Formula, Space group, System, Functional, Result
Br5IMoY, #22, -, r2SCAN meta-GGA, cell volume per atom 45.5 Å³ per atom
chromous sulfide, #15, "double counting: following, kelvin: 600", PBEsol+DMFT at 600 K, "minimum of the magnetic-ion character at the VBM and at the CBM (DMFT, 0 if gapless or if the gap is set by a wide band) 0.0 %"
SrPdPb2Bi, I4mm, -, r2SCAN meta-GGA, net magnetization 0.00 Bohr magnetons per atom
Hg4AsSeI, R3m, -, HSE06 hybrid DFT, computed band gap 1.80 eV